{"compound": "P63mc 4H-SiC with 1.56% substitution of Si by Ti (7.6×10²⁰ cm⁻³)", "system": "periodic array of neutral dopants, site beside 4 C (quasi-cubic), at the undoped r2SCAN lattice, site symmetry 3m", "method": "r2SCAN meta-GGA", "remark": "not checked against measurements; another form is close in energy, and other methods may prefer it", "mean radius R1 of the first coordination shell of Ti [Å]": 2.005, "length of the shortest bond to titanium [Å]": 1.999, "longest first-neighbour distance around the titanium atom [Å]": 2.024, "Ti off-center displacement [Å]": 0.05, "mean radius R1 of the replaced atom's first coordination shell in the dopant-free host [Å]": 1.885, "average linear lattice expansion if the cell were free to relax [%]": 0.136}